Simulation summary

Na₃PmAc₂Te₆ (C2/m, No. 12)
functional: HSE06 hybrid DFT
remark: 4f levels left out
theoretical bandgap energy: 2.08 eV

C11H5N3O4 (P-1)
functional: HSE06 hybrid DFT
theoretical bandgap energy: 2.37 eV

Cs₆NpO₆ (R3̄, No. 148)
functional: HSE06 hybrid DFT
theoretical bandgap energy: 3.45 eV

UO2At (Cmcm)
functional: HSE06 hybrid DFT
theoretical bandgap energy: 1.20 eV

YAuTe₂ (Cm, No. 8)
functional: HSE06 hybrid DFT
theoretical bandgap energy: 1.08 eV

CaCeBr₆ (C2/m, No. 12)
functional: HSE06 hybrid DFT
theoretical bandgap energy: 2.34 eV

Cs₃CaSn₂Br₉ (P3̄m1, No. 164)
functional: HSE06 hybrid DFT
theoretical bandgap energy: 2.63 eV

Fr2NaSb (P63/mmc)
functional: HSE06 hybrid DFT
theoretical bandgap energy: 0.68 eV